Calculated properties

| compound | space group | method | theoretical band gap [eV] |
|---|---|---|---|
| Cu<sub>2</sub>NiPt | P4/mmm | HSEsol | 0.00 |